We ran r2SCAN meta-GGA on substitutional S on the C site at the Si core of the Lomer edge dislocation in SiC (carborundum) in F-43m, #216 (Burgers vector 1/2⟨110⟩, line along ⟨110⟩, glide plane (001), core structure: 5/7 ring, one defect per 12.3 Å of line) (remark: this method missed its lab check in Si; may be much too strong, as the cell's other dislocations add to the shear; the crystal between the cell's cores is strongly sheared) and found that its E<sub>b</sub> to the dislocation (E<sub>b</sub> > 0 attractive), E<sub>F</sub> − E<sub>VBM</sub> = 0.34 eV is 2.86 eV and its E<sub>b</sub> to the dislocation (E<sub>b</sub> > 0 attractive), E<sub>F</sub> − E<sub>VBM</sub> = 1.66 eV is 3.09 eV.